Calculations on the etch step *OH + *OH → *O + H2O(g) (H2O forming from OH and a neighbouring OH; once the site has reacted with 2 HBr) on bare amorphous HfO2 (1.19 nm² cell) with r²SCAN+rVV10 (remark: not checked against measurements; one patch of a glass that a learned potential made; the initial surface may have a lower form) yield an activation energy of 1.31 eV, a barrier for the reverse step, starting from the adsorbed products of 0.73 eV and an overall activation barrier including product desorption (maximum energy increase from any state to a subsequent one) of 1.77 eV.